DFT results

Formula & Symmetry & Case & Functional & Remark & Result \\
\hline
(001) Sn$_{2}$Cu$_{5}$Te$_{7}$ surface & C2, #5 & a half layer of Cu termination above Te & r²SCAN+rVV10 & - & surface energy 0.57 J/m2 \\
FeBe5 & F-43m & (110) surface, ending in half a plane of Be over FeBe3 & r2SCAN meta-GGA & - & work function 4.48 eV \\
Fe0.75Ni0.25Si & P213 & random alloy & r2SCAN meta-GGA & - & volume 10.8 Å³/atom \\
(100) silicon ditelluride surface & Ibam, #72 & Te termination above Si, from the bulk band edges & HSE06 hybrid DFT & - & electron affinity 4.60 eV \\
3C-SiC & F-43m & Gd on C's site & r²SCAN with HSE06 band edges & further charges may be stable; 4f levels left out & transition level above valence band (+3/+2) 1.12 eV; transition level below conduction band (+3/+2) 1.11 eV; transition level above valence band (+2/+1) 1.74 eV; transition level below conduction band (+2/+1) 0.49 eV; transition level above valence band (+1/0) 1.91 eV; transition level below conduction band (+1/0) 0.32 eV \\
yttrium orthoaluminate perovskite & - & Y-site vacancy (V$_{\mathrm{Y}}$), in the growth that favours it most & r²SCAN with HSE06 band edges & - & formation energy with Fermi level at valence band top (charge +3) 4.40 eV; formation energy with Fermi level at valence band top (charge +1) 4.71 eV; formation energy with Fermi level at valence band top (charge -2) 8.21 eV; formation energy with Fermi level at valence band top (charge -3) 10.28 eV \\
Al$_{2}$K$_{3}$As$_{3}$ & P2$_{1}$/m, #11 & Al interstitial (Al$_{\mathrm{i}}$), in the growth that favours it most & r²SCAN+rVV10 with HSE06 band edges & - & formation energy with Fermi level in mid gap 2.70 eV \\
InGaZnO4 & P2/m & Al on Ga's site next to a vacancy of Zn, an ordered alloy & HSE06 hybrid DFT & the host may rearrange around Al_Ga–v_Zn(+1); a lower state of Al_Ga–v_Zn(+1) may be missing; Al_Ga–v_Zn can rearrange into a lower defect & transition level above valence band (+1/-2) 1.19 eV; transition level below conduction band (+1/-2) 1.79 eV \\